clean ZnS(110) in the B3 (zinc-blende) structure, etch step HF(g) → F (on 1 Zn) + H (on 1 S), with the surface's Zn-S parted (HF splitting its H-F bond, starting over Zn and S), 1.22 nm² surface cell by HSE06-D3(BJ)//r²SCAN+rVV10 (remark: not checked against measurements; the product is barely a minimum) => ΔE_rxn (separated reactants → product) 0.44 eV
α-cristobalite SiO2(101) with a single-silanol density of 4.9 nm⁻², reaction O-SiH(NMe2)2* + OH → O-SiH(NMe2)(OH)* + NMe2 (ligand's substitution by a radical; following O-H* + SiH(NMe2)3 → O-SiH(NMe2)2* + HNMe2; the grafted Si is bonded to one O of the surface), 1.63 nm² supercell by r²SCAN+rVV10 (remark: not checked against measurements) => net energy change from isolated reactants to isolated products -1.55 eV, ΔE from infinitely separated reactants to infinitely separated products for the best of the sites tested -1.64 eV, energy of the adsorbed products relative to the separated reactants, prior to desorption -2.28 eV, E_des of the gas-phase product 0.73 eV
borophosphosilicate glass (Si28B6P4O75, B:P:Si = 3:2:14), reaction B-O + H2S → B-SH + H-O of one molecule with one B-O bond, at a single typical bond 1.35 Å long, where the attacked boron has 3 B–O bonds and the leaving oxygen has 1 O–B and 1 O–Si bonds 142° apart by r²SCAN+rVV10 (remark: this method missed its lab check on reaction energies; the glass is a bond-switching model) => reaction energy relative to the gas-phase molecule and the pristine glass (negative = exothermic) 0.86 eV
the reaction CC(O)O* → CO2* + C* on Rh(100) by rev-vdW-DF2 (remark: not checked against measurements) => energy of reaction with all species adsorbed separately -0.92 eV
the reaction Ru(Me-amd)2(CO)2* + O* → Ru(CH3NC(CH3)NCH2)(Me-amd)(CO)2* + OH* on Ru(0001), Me-amd: N,N'-dimethylacetamidinate by optB88-vdW//rev-vdW-DF2 (remark: this method puts whole depositions too far uphill) => energy of reaction with all species adsorbed separately 0.30 eV
dimerized Si(100)-(2×1) with one terminal Si-H bond per dimer atom, etch step (*Si)2(*SiH)SnH + H(g) → (*Si)2SnH2 + *SiH• (H• breaking the Sn-Si dimer bond, from the Sn side; Sn in place of the reacting Si atom), 1.18 nm² surface cell by HSE06-D3(BJ)//r²SCAN+rVV10 with a ωB97M-V cluster correction (remark: not checked against measurements) => ΔE (separated reactants → product) -0.94 eV
HCOOH* → COOH* + H* on Mo(110) precovered with 3.6 PF3/nm², surface cell area 1.12 nm² by RPBE//rev-vdW-DF2 (remark: not checked against measurements) => energy of reaction with all species adsorbed separately -0.71 eV
glassy SnO2, reaction Sn-O + H2O → Sn-OH + H-O of one molecule with one Sn-O bond, mean from a sample of 3 typical bonds by r²SCAN+rVV10 (remark: this method missed its lab check on reaction energies; a learned potential made the glass; the search is unsure in glasses with a metal; many such bonds gave no path; at some sites the attacked bond doesn't fully break; at some sites it includes a lasting rearrangement of the glass) => reaction energy relative to the gas-phase molecule and the pristine glass (negative = exothermic) 0.68 eV
amorphous Si3N4 surface bearing 4.3 fluorine atoms and 4.3 NH groups per square nanometer, etch step (*N)2(*NH)SiF + F2(g) → (*N)2SiF2···*NHF (F2 adding across the Si-N back bond (to *NH)), Si centre, starting bond lengths Si–F 1.59 Å, Si–N 1.69, 1.80 and 1.84 Å, surface area per cell 1.16 nm² by r²SCAN+rVV10 (remark: not checked against measurements; its edge-sharing tetrahedra may be unusually reactive; one patch of a glass that a learned potential made; one site of one small amorphous model; other bonds change too; the surface is metastable, as it has a lower form) => ΔE (separated reactants → product) -5.16 eV
H atom transfer from adsorbed CH2C(O)CHCCH to the Al-terminated NiAl(100) surface, leaving CH2C(O)CHCC* by optB88-vdW//rev-vdW-DF2 (remark: not checked against measurements) => energy of reaction with all species adsorbed separately 0.32 eV
reaction SiCl* + H* → HCl* + Si* on Si/Ti-terminated Ti5Si3(0001) by RPBE//rev-vdW-DF2 (remark: not checked against measurements; the program warned about an electronic state) => energy of reaction with all species adsorbed separately 2.06 eV
(100) surface of Si0.5Ge0.5 in the 2×1 reconstruction with one Cl at each end of every dimer, etch step (*Ge)SiCl3 + H(g) → *Ge• + SiHCl3(g) (H• breaking the last Si-Ge back bond, from the Si side; once the site has reacted with 2 Cl2), at a site with one Si that starts bonded to Cl at 2.07, Cl at 2.07, Cl at 2.08, Cl at 2.69 and Ge at 2.55 Å, whose 2.55 Å bond breaks, 1.22 nm² cell by rev-vdW-DF2//r²SCAN+rVV10 (remark: not checked against measurements; includes the strain of a crowded layer; may include the relief of strain in an etched pit; one random arrangement of the alloy; other bonds change too) => net energy change from isolated reactants to isolated products -3.49 eV